pentacopper silicide (space group Cm, no. 8) by r2SCAN → elastic stiffness constant C<sub>44</sub> 53.7 GPa, elastic stiffness constant C<sub>55</sub> 68.2 GPa, elastic stiffness constant C<sub>66</sub> 63.2 GPa, elastic stiffness constant C<sub>15</sub> -27.6 GPa, elastic stiffness constant C<sub>25</sub> 11.1 GPa, elastic stiffness constant C<sub>35</sub> 10.3 GPa
La<sub>4</sub>Ga<sub>2</sub>Sn<sub>5</sub> (space group P2/m, no. 10) by r2SCAN → elastic stiffness constant C<sub>11</sub> 114 GPa, elastic stiffness constant C<sub>12</sub> 39.8 GPa, elastic stiffness constant C<sub>13</sub> 33.5 GPa, elastic stiffness constant C<sub>22</sub> 98.9 GPa, elastic stiffness constant C<sub>23</sub> 36.6 GPa, elastic stiffness constant C<sub>33</sub> 118 GPa
C<sub>8</sub>H<sub>6</sub>O<sub>2</sub>N<sub>2</sub>S<sub>4</sub> (space group P-1, no. 2) by r2SCAN+rVV10 → elastic stiffness constant C<sub>44</sub> 8.4 GPa, elastic stiffness constant C<sub>55</sub> 8.7 GPa, elastic stiffness constant C<sub>66</sub> 12.1 GPa, elastic stiffness constant C<sub>14</sub> 1.6 GPa, elastic stiffness constant C<sub>15</sub> -2.5 GPa, elastic stiffness constant C<sub>16</sub> -3.6 GPa
BaCuMg<sub>2</sub>Se<sub>4</sub> (space group Cmcm, no. 63) by r2SCAN → elastic stiffness constant C<sub>44</sub> 15.2 GPa, elastic stiffness constant C<sub>55</sub> 20.0 GPa, elastic stiffness constant C<sub>66</sub> 32.1 GPa
Fe3PdSb8 (space group P2/m) by r2SCAN → elastic stiffness constant C<sub>11</sub> 179 GPa, elastic stiffness constant C<sub>12</sub> 78.1 GPa, elastic stiffness constant C<sub>13</sub> 51.6 GPa, elastic stiffness constant C<sub>22</sub> 93.0 GPa, elastic stiffness constant C<sub>23</sub> 34.7 GPa, elastic stiffness constant C<sub>33</sub> 209 GPa
Fe2Co3 (space group C2/m) by r2SCAN → elastic stiffness constant C<sub>46</sub> 41.7 GPa
C<sub>8</sub>H<sub>5</sub>Mn<sub>2</sub>NO<sub>8</sub> (space group P-1, no. 2) by r2SCAN+rVV10 → elastic stiffness constant C<sub>44</sub> 26.9 GPa, elastic stiffness constant C<sub>55</sub> 9.7 GPa, elastic stiffness constant C<sub>66</sub> 8.8 GPa, elastic stiffness constant C<sub>14</sub> -3.3 GPa, elastic stiffness constant C<sub>15</sub> 4.9 GPa, elastic stiffness constant C<sub>16</sub> 1.1 GPa
CaLaPt2P2 (space group P-3m1) by r2SCAN → elastic stiffness constant C<sub>11</sub> 220 GPa, elastic stiffness constant C<sub>12</sub> 121 GPa, elastic stiffness constant C<sub>13</sub> 51.5 GPa, elastic stiffness constant C<sub>33</sub> 138 GPa, elastic stiffness constant C<sub>44</sub> 40.2 GPa, elastic stiffness constant C<sub>14</sub> -8.0 GPa
NiN2S2 (space group C2/m) by r2SCAN+rVV10 (remark: elastically unstable) → elastic stiffness constant C<sub>46</sub> 3.4 GPa
SrNi<sub>3</sub>As<sub>2</sub> (space group C2/m, no. 12) by r2SCAN → elastic stiffness constant C<sub>11</sub> 136 GPa, elastic stiffness constant C<sub>12</sub> 25.8 GPa, elastic stiffness constant C<sub>13</sub> 69.6 GPa, elastic stiffness constant C<sub>22</sub> 154 GPa, elastic stiffness constant C<sub>23</sub> 70.2 GPa, elastic stiffness constant C<sub>33</sub> 97.3 GPa
Sc<sub>2</sub>HfRu<sub>3</sub> (space group P-3m1, no. 164) by r2SCAN → elastic stiffness constant C<sub>11</sub> 268 GPa, elastic stiffness constant C<sub>12</sub> 116 GPa, elastic stiffness constant C<sub>13</sub> 132 GPa, elastic stiffness constant C<sub>33</sub> 252 GPa, elastic stiffness constant C<sub>44</sub> 90.2 GPa, elastic stiffness constant C<sub>14</sub> -23.0 GPa
MnCoAs<sub>2</sub> (space group Pmc2<sub>1</sub>, no. 26) by r2SCAN → elastic stiffness constant C<sub>11</sub> 157 GPa, elastic stiffness constant C<sub>12</sub> 40.0 GPa, elastic stiffness constant C<sub>13</sub> 57.9 GPa, elastic stiffness constant C<sub>22</sub> 147 GPa, elastic stiffness constant C<sub>23</sub> 56.7 GPa, elastic stiffness constant C<sub>33</sub> 189 GPa
NaLa(CO<sub>3</sub>)<sub>2</sub> (space group Pmc2<sub>1</sub>, no. 26) by r2SCAN → elastic stiffness constant C<sub>11</sub> 170 GPa, elastic stiffness constant C<sub>12</sub> 29.2 GPa, elastic stiffness constant C<sub>13</sub> 59.0 GPa, elastic stiffness constant C<sub>22</sub> 131 GPa, elastic stiffness constant C<sub>23</sub> 55.3 GPa, elastic stiffness constant C<sub>33</sub> 105 GPa
Mg<sub>5</sub>Ga<sub>4</sub> (space group C2/m, no. 12) by r2SCAN → elastic stiffness constant C<sub>44</sub> 25.1 GPa, elastic stiffness constant C<sub>55</sub> 20.3 GPa, elastic stiffness constant C<sub>66</sub> 26.7 GPa, elastic stiffness constant C<sub>15</sub> 1.0 GPa, elastic stiffness constant C<sub>25</sub> -1.8 GPa, elastic stiffness constant C<sub>35</sub> -4.9 GPa
TiRhPtCu (space group F-43m, no. 216) by r2SCAN → elastic stiffness constant C<sub>11</sub> 219 GPa, elastic stiffness constant C<sub>12</sub> 221 GPa, elastic stiffness constant C<sub>44</sub> 115 GPa
DyMn<sub>4</sub>Al<sub>8</sub> (space group I4/mmm, no. 139) by r2SCAN → elastic stiffness constant C<sub>11</sub> 240 GPa, elastic stiffness constant C<sub>12</sub> 29.1 GPa, elastic stiffness constant C<sub>13</sub> 33.3 GPa, elastic stiffness constant C<sub>33</sub> 201 GPa, elastic stiffness constant C<sub>44</sub> 76.6 GPa, elastic stiffness constant C<sub>66</sub> 72.9 GPa
La<sub>2</sub>InN (space group Cmcm, no. 63) by r2SCAN → elastic stiffness constant C<sub>11</sub> 110 GPa, elastic stiffness constant C<sub>12</sub> 38.0 GPa, elastic stiffness constant C<sub>13</sub> 46.5 GPa, elastic stiffness constant C<sub>22</sub> 126 GPa, elastic stiffness constant C<sub>23</sub> 45.4 GPa, elastic stiffness constant C<sub>33</sub> 141 GPa
Mg<sub>2</sub>AgZn<sub>16</sub> (space group R3m, no. 160) by r2SCAN → elastic stiffness constant C<sub>11</sub> 117 GPa, elastic stiffness constant C<sub>12</sub> 74.3 GPa, elastic stiffness constant C<sub>13</sub> 56.4 GPa, elastic stiffness constant C<sub>33</sub> 156 GPa, elastic stiffness constant C<sub>44</sub> 17.4 GPa, elastic stiffness constant C<sub>14</sub> 2.7 GPa
ZrBe<sub>13</sub> (space group Fm-3c, no. 226) by r2SCAN → elastic stiffness constant C<sub>11</sub> 338 GPa, elastic stiffness constant C<sub>12</sub> 21.7 GPa, elastic stiffness constant C<sub>44</sub> 130 GPa
Ba<sub>2</sub>Ag<sub>3</sub>In (space group Cm, no. 8) by r2SCAN → elastic stiffness constant C<sub>46</sub> 4.9 GPa
Ti<sub>5</sub>Te<sub>8</sub> (space group C2/m, no. 12) by r2SCAN+rVV10 → elastic stiffness constant C<sub>44</sub> 32.1 GPa, elastic stiffness constant C<sub>55</sub> 39.2 GPa, elastic stiffness constant C<sub>66</sub> 44.3 GPa, elastic stiffness constant C<sub>15</sub> -3.5 GPa, elastic stiffness constant C<sub>25</sub> -8.2 GPa, elastic stiffness constant C<sub>35</sub> 6.0 GPa
Ti<sub>5</sub>FeIr<sub>4</sub> (space group P4/mmm, no. 123) by r2SCAN → elastic stiffness constant C<sub>11</sub> 357 GPa, elastic stiffness constant C<sub>12</sub> 107 GPa, elastic stiffness constant C<sub>13</sub> 161 GPa, elastic stiffness constant C<sub>33</sub> 337 GPa, elastic stiffness constant C<sub>44</sub> 80.2 GPa, elastic stiffness constant C<sub>66</sub> 77.2 GPa
La<sub>4</sub>PtAgAu<sub>2</sub> (space group R-3m, no. 166) by r2SCAN → elastic stiffness constant C<sub>11</sub> 86.7 GPa, elastic stiffness constant C<sub>12</sub> 69.6 GPa, elastic stiffness constant C<sub>13</sub> 58.6 GPa, elastic stiffness constant C<sub>33</sub> 93.3 GPa, elastic stiffness constant C<sub>44</sub> 17.4 GPa, elastic stiffness constant C<sub>14</sub> 4.9 GPa
DyWC<sub>2</sub> (space group Pnma, no. 62) by r2SCAN → elastic stiffness constant C<sub>11</sub> 404 GPa, elastic stiffness constant C<sub>12</sub> 138 GPa, elastic stiffness constant C<sub>13</sub> 146 GPa, elastic stiffness constant C<sub>22</sub> 321 GPa, elastic stiffness constant C<sub>23</sub> 154 GPa, elastic stiffness constant C<sub>33</sub> 392 GPa
Mn<sub>2</sub>Ti<sub>3</sub>W(PO<sub>4</sub>)<sub>6</sub> (space group R3, no. 146) by r2SCAN+U → elastic stiffness constant C<sub>15</sub> 4.0 GPa
GdWN<sub>3</sub> (space group P2<sub>1</sub>/m, no. 11) by r2SCAN → elastic stiffness constant C<sub>11</sub> 181 GPa, elastic stiffness constant C<sub>12</sub> 97.7 GPa, elastic stiffness constant C<sub>13</sub> 91.6 GPa, elastic stiffness constant C<sub>22</sub> 264 GPa, elastic stiffness constant C<sub>23</sub> 118 GPa, elastic stiffness constant C<sub>33</sub> 178 GPa
SrCrO4 (space group I41/a) by r2SCAN → elastic stiffness constant C<sub>11</sub> 124 GPa, elastic stiffness constant C<sub>12</sub> 58.9 GPa, elastic stiffness constant C<sub>13</sub> 54.0 GPa, elastic stiffness constant C<sub>33</sub> 116 GPa, elastic stiffness constant C<sub>44</sub> 37.1 GPa, elastic stiffness constant C<sub>66</sub> 34.1 GPa
NaVF4 (space group P21/c) by r2SCAN+U → elastic stiffness constant C<sub>46</sub> -2.2 GPa
Mg<sub>5</sub>In<sub>6</sub>Bi (space group Immm, no. 71) by r2SCAN → elastic stiffness constant C<sub>44</sub> 4.5 GPa, elastic stiffness constant C<sub>55</sub> 13.0 GPa, elastic stiffness constant C<sub>66</sub> 7.2 GPa
Ca<sub>3</sub>F<sub>7</sub> (space group C2/m, no. 12) by r2SCAN → elastic stiffness constant C<sub>44</sub> 40.0 GPa, elastic stiffness constant C<sub>55</sub> 44.3 GPa, elastic stiffness constant C<sub>66</sub> 38.2 GPa, elastic stiffness constant C<sub>15</sub> 12.6 GPa, elastic stiffness constant C<sub>25</sub> -1.9 GPa, elastic stiffness constant C<sub>35</sub> 22.5 GPa
Ba<sub>2</sub>Pd<sub>5</sub>P (space group I4mm, no. 107) by r2SCAN → elastic stiffness constant C<sub>11</sub> 118 GPa, elastic stiffness constant C<sub>12</sub> 79.0 GPa, elastic stiffness constant C<sub>13</sub> 61.5 GPa, elastic stiffness constant C<sub>33</sub> 119 GPa, elastic stiffness constant C<sub>44</sub> 27.8 GPa, elastic stiffness constant C<sub>66</sub> 24.3 GPa
Ti<sub>6</sub>AlSb<sub>2</sub> (space group P-62m, no. 189) by r2SCAN → elastic stiffness constant C<sub>11</sub> 208 GPa, elastic stiffness constant C<sub>12</sub> 89.1 GPa, elastic stiffness constant C<sub>13</sub> 83.0 GPa, elastic stiffness constant C<sub>33</sub> 138 GPa, elastic stiffness constant C<sub>44</sub> 66.7 GPa